Simulation summary

DFT (r2SCAN) gives K on C's site in 3C-SiC (F-43m) (charge +3) a K-Si bond length (4 nearest Si atoms) of 2.61 Å and a harmonic potassium–silicon stretch constant for the 4 closest silicon atoms of 5.6 eV/Å².

DFT (r2SCAN) gives a Zn atom (bonded to 4 O; 3.76 Å from the defect) at an O vacancy holding one H (charge -1; as H on metal; the missing O was bonded to 3 In and 1 Zn; nearest metals In at 1.7 Å, In at 2.3 Å, In at 2.5 Å, In at 2.5 Å and Zn at 3.5 Å) in amorphous In-Zn oxide (In:Zn = 1:1) (remark: not checked against measurements; a learned potential made the glass; it may ionize in a larger cell; metals trap two of the electrons, and in HSE06 such forms are almost never as stable as charge +1; without the cell's charged background, about 0.2 eV higher per unit of positive charge; with the core hole its sign may differ) an initial-state Zn 1s core-level binding energy shift relative to the Zn average in the defect-free film of 0.73 eV and a defect-induced initial-state shift in the Zn 1s binding energy of the same atom of -0.01 eV.

r²SCAN with semicore states gives an O atom (bonded to 2 In and 1 Ga at 1.83 to 2.12 Å) in amorphous InGaZnO4 (cooled at 3 K/ps) (defect-free, quenched sample 5) (remark: such values missed their lab check; a learned potential made the glass) a C_Q (e²qQ/h) of ¹⁷O of 3.90 MHz.

DFT (PBEsol) gives polar Pca2₁ Hf$_{0.5}$Zr$_{0.5}$O$_{2}$ containing Mg on 6.25% of cation sites together with compensating O-site vacancies on 3.12% of O sites ((001) layer biaxially strained by +2%, one Hf$_{15}$Zr$_{15}$Mg$_{2}$O$_{62}$ quasirandom cell, no configurational averaging) (remark: not checked against measurements) a cell length a of 5.318 Å, a lattice constant b of 5.141 Å and a c-axis length of 5.012 Å.

PBEsol + Boltzmann transport predicts that Si-terminated fluorite CoSi2(111) roughened by a half-monolayer strip of its own atoms between two straight steps (cut with its top layer 0.77 Å above the next (Co) layer, steps about 13.0 Å apart, 98 Å² surface cell) (remark: the same calculation in r2SCAN missed its lab check on pure metals) has a 1 − p, with p the Fuchs specularity parameter (0 for specular reflection) of 0.586, a current-direction-averaged slope of film resistivity versus inverse thickness per surface, thick-film limit of 10.89 μΩ cm nm, a surface-scattering resistivity × thickness per surface of a thick film, for transport along the steps in the [10$\bar{1}$] direction of 6.03 μΩ cm nm and a per-surface coefficient of the 1/thickness term in thick-film resistivity along [1$\bar{2}$1], across the steps of 15.77 μΩ cm nm.

LAK on r²SCAN geometries gives an H atom (neighbours Zn at 1.68 Å (which has 4 O), Zn at 1.73 Å (4 O); nearest O at 2.52 and 2.57 Å) at interstitial H (charge -1; as H on metal; nearest metals Zn at 1.7 Å, Zn at 1.7 Å, Zn at 2.6 Å, In at 3.0 Å and Zn at 3.1 Å) in amorphous indium-zinc oxide (1:3 In:Zn) (remark: such values missed their lab check, which had only other elements; a learned potential made the glass; usually not the lowest form at this charge; includes a lasting rearrangement of the glass) a C_Q(²H) of 0.076 MHz and an EFG tensor asymmetry of 0.09.

LC-ωPBE-D3(BJ)/SMD//B3LYP-D4 with no outer waters gives the aqueous conversion of [Co(C3H2O4)2(H2O)2]²⁻ (octahedral, quartet, ligand bound by 4 carboxyl O) to [Co(C3H2O4)2(H2O)3]²⁻ (octahedral, quartet, ligand bound by 3 carboxyl O) (balanced by liquid water; ligand, in any protonation state: malonate) (remark: not checked against measurements) a standard Gibbs free energy change at 25 °C of 21.4 kJ/mol.

DFT (r2SCAN) predicts that an In atom (bonded to 5 O and 1 H; to 6 O without the defect; 1.91 Å from the defect) at an O vacancy holding one H (charge +1; as H on metal; the missing O was bonded to 2 In and 1 Ga; nearest metals Ga at 1.6 Å, In at 2.2 Å, In at 2.6 Å, In at 3.2 Å and In at 3.6 Å) in amorphous 3:1:1 indium-gallium-zinc oxide (remark: not checked against measurements; a learned potential made the glass; without the cell's charged background, about 0.2 eV higher per unit of positive charge; with the core hole its sign may differ) has an initial-state In 1s core-level binding energy shift relative to the In average in the defect-free film of -0.21 eV and a defect-induced initial-state shift in the In 1s binding energy of the same atom of 0.34 eV.

rev-vdW-DF2 gives NHN/TiN(100) with mixed N/Ti termination a shortest N-Ti distance (adsorbate N, surface Ti) of 1.97 Å, a nitrogen–nitrogen bond length in the adsorbate of 1.27 Å and an intra-adsorbate N–H bond length of 1.04 Å.

r²SCAN+rVV10 predicts that PH3 adsorbed on bare Si0.5Ge0.5(100), with buckled dimers (p(2×2)) (coverage 0.82 per nm², intact) (remark: this method missed its lab check; one random arrangement of the alloy) has an E$_{ads}$ (negative for stable adsorption) of -1.27 eV.

r²SCAN+rVV10 predicts that polar orthorhombic (Pca21) ZrO2 with Ce on 6.25% of the cation sites (stress-free, one quasi-random Zr30Ce2O64 cell) has a mean static k value at fixed strain of 26.3, a static dielectric constant along the long a axis at fixed strain of 22.3, a static dielectric tensor component ε$_{22}$ at constant strain of 27.9 and an ε$_{c}$ at fixed strain (static, polar axis) of 28.7.

r²SCAN+rVV10//rev-vdW-DF2 predicts that Ru(EtCp)(dmpd) adsorbed on Ru(10-15) (dmpd: 2,4-dimethylpentadienyl) (remark: the same calculation in rev-vdW-DF2 missed its lab check on binding energies) has a Gibbs free energy change on adsorption (harmonic) at 200 °C and 10 Pa of -3.40 eV, a Gibbs free energy change on adsorption (harmonic) at 300 °C and 10 Pa of -3.12 eV and a Gibbs free energy change on adsorption (harmonic) at 400 °C and 10 Pa of -2.84 eV.